First-principles data

compound, symmetry, system, theory, remark, result
MgZnTe₂, P3m1, -, DFT (PBEsol), -, lowest optical phonon at the zone centre (negative if imaginary) 36.53 cm⁻¹; mean lattice thermal conductivity at 300 K 7.487 W/(m K); lattice thermal conductivity across the c axis at 300 K 7.778 W/(m K); lattice thermal conductivity along the c axis at 300 K 6.905 W/(m K); mean lattice thermal conductivity at 300 K with a single isotope of each element 7.708 W/(m K)
ScInN2, R3m, -, PET-MAD-S 1.6 (machine-learned potential), -, lowest optical phonon at the zone centre (negative if imaginary) 108.3 cm⁻¹; mean lattice thermal conductivity at 300 K 62.51 W/(m K); lattice thermal conductivity across the c axis at 300 K 72.25 W/(m K); lattice thermal conductivity along the c axis at 300 K 43.04 W/(m K); mean lattice thermal conductivity at 300 K with a single isotope of each element 62.82 W/(m K)
CaAl2S4, I-4, -, PET-OMat-S (machine-learned potential), doubtful: it relaxed to a cell whose proportions differ from the given one's by over 8%, lowest optical phonon at the zone centre (negative if imaginary) 90.12 cm⁻¹
Al₂AsSb, P-4m2, "biaxial ε∥ = -2%, (001) plane", rSCAN, -, lowest optical phonon at the zone centre (negative if imaginary) 84.07 cm⁻¹